With r²SCAN, we obtain for TlGaGeF6 [C2, #5] an average Bader volume of Tl of 33.0 Å3, an average Bader volume of Ga of 6.7 Å3, an average Bader volume of Ge of 19.0 Å3 and an average Bader volume of F of 15.9 Å3.

Calculations on Ni5V2O8(OH)4 [C2/m, #12] with r2SCAN+U yield a VB effective density of states at 300 K of 2.4e+20 per cm³, a VB1–VB2 splitting in the spin channel of the VBM of 0.07 eV and a depth of the opposite-spin valence-band top below the VBM of 0.38 eV.

With r2SCAN+rVV10, we obtain for CeGaBr [P-3m1, #164] a mn* parallel to the (001) plane of 0.50 m_0 and an effective mass of electrons along the crystallographic c axis of 8.0 m_0.

Calculations on Fe3B2 [Immm] with r²SCAN yield a closest B–B contact distance of 1.73 Å and a Fe–B nearest-neighbor distance of 2.07 Å.

Calculations on K3UO2F5 [I41/a] with r²SCAN yield a density of 4.26 g/cm3. In experiments on K3UO2F5 (I41/a), the density is 4.263 g/cm³ (tetragonal, single crystal, given as specific gravity).

With r²SCAN, we obtain for Na3In3IrO8 [R-3m, #166] a μ_0M_s of 0.060 T.

With r²SCAN, we obtain for DyPt2Ge2 [P4/nmm, #129] a C11 of 178 GPa, a C12 of 107 GPa, a C13 of 143 GPa, a C33 of 181 GPa, a C44 of 36.4 GPa and a C66 of 4.0 GPa.

Calculations on Hf3NbV8 [R3m, #160] with r²SCAN yield a density of 8.85 g/cm3.

Calculations on PuOs3B2 [P6/mmm] with r²SCAN yield an Os–B nearest-neighbor distance of 2.19 Å and a closest Pu–Pu contact distance of 2.97 Å.

Calculations on BaNi2Si [Pmmn] with r²SCAN yield an ε″ (interband, 3 eV) of 9.1 and an ε″ (interband, 5 eV) of 4.7.

With r2SCAN+U, we obtain for FeVAsO6 [P42nm] a number of electrons in occupied 3d states per Fe atom of 5.6, an occupied Fe 3d band center relative to the valence band maximum of -5.93 eV, a number of electrons in occupied 3d states per V atom of 2.9, an occupied V 3d band center relative to the valence band maximum of -2.93 eV, a number of electrons in occupied 4s states per As atom of 0.6 and an occupied As 4s band center relative to the valence band maximum of -10.14 eV.

With r²SCAN, we obtain for Zr2FeIr [P4/mmm] a real part of the dielectric constant at a wavelength of 633 nm of 1.7 and an imaginary dielectric function ε2(633 nm) of 18.